Computed values

With r2SCAN, for the best-conducting or the mean polarisation, we obtain for Ti2O2N (space group C2/c) (remark: above a zero of ε1 at 1.15 eV that is too damped to count) an energy of the lowest plasmon for the best-conducting or the mean polarisation of 2.13 eV.
Calculations on Na4Bi3 (space group Immm) with r2SCAN, for the best-conducting or the mean polarisation yield an energy of the lowest plasmon for the best-conducting or the mean polarisation of 3.27 eV.
Calculations on Li10Au3Ge3Te2 (space group R3m) (wavelength: 633, thickness: 10) with r2SCAN, for the best-conducting or the mean polarisation (remark: above a zero of ε1 at 1.93 eV that is too damped to count) yield an energy of the lowest plasmon for the best-conducting or the mean polarisation of 14.00 eV.
Calculations on VRu2Rh8Ir (space group P4/mmm) with r2SCAN, for the best-conducting or the mean polarisation yield an energy of the lowest plasmon for the best-conducting or the mean polarisation of 9.50 eV.
With r2SCAN, for the best-conducting or the mean polarisation, we obtain for Hf4Ta3Mo4Os (space group R3m) (wavelength: 633, thickness: 10) (remark: above a zero of ε1 at 0.53 eV that is too damped to count) an energy of the lowest plasmon for the best-conducting or the mean polarisation of 20.47 eV.
With r2SCAN, for the best-conducting or the mean polarisation, we obtain for SrCaV2O6 (space group Pmn21) (wavelength: 633, thickness: 10) an energy of the lowest plasmon for the best-conducting or the mean polarisation of 1.36 eV.
Calculations on Ge4Te5 (space group P-3m1) with r2SCAN+D4, for the best-conducting or the mean polarisation (remark: above a zero of ε1 at 1.04 eV that is too damped to count) yield an energy of the lowest plasmon for the best-conducting or the mean polarisation of 16.79 eV.
With r2SCAN, for the best-conducting or the mean polarisation, we obtain for AlZr8N7 (space group P63/mmc) (remark: above a zero of ε1 at 3.60 eV that is too damped to count) an energy of the lowest plasmon for the best-conducting or the mean polarisation of 14.81 eV.
Calculations on AgCuZnAlS4 (space group I-4) (wavelength: 1064, thickness: 10) with r2SCAN+rVV10, for the best-conducting or the mean polarisation yield an energy of the lowest plasmon for the best-conducting or the mean polarisation of 1.45 eV.
Calculations on AlZr2S4 (space group Fd-3m) with r2SCAN, for the best-conducting or the mean polarisation yield an energy of the lowest plasmon for the best-conducting or the mean polarisation of 1.93 eV.
Calculations on CaY6O6N2 (space group Fm-3m) with r2SCAN, for the best-conducting or the mean polarisation yield an energy of the lowest plasmon for the best-conducting or the mean polarisation of 2.28 eV.
With r2SCAN, for the best-conducting or the mean polarisation, we obtain for K2C6F (space group P-3m1) an energy of the lowest plasmon for the best-conducting or the mean polarisation of 2.70 eV.